Calculated properties

1. interstitial N at the coincidence interface of Al3Sc(111) with Ti-terminated TiN(111), one solute atom per 0.87 nm², matched at 1:4 surface cells, rotated by 0°, TiN strained by -3.4% and -3.4%: r2SCAN meta-GGA (remark: not checked against measurements; an idealized interface, with no sites tried inside the TiN; the conductor would break within itself first) free-surface segregation energy from an interstitial site in bulk Al3Sc (negative if bound) (solute on the TiN fracture surface) -1.90 eV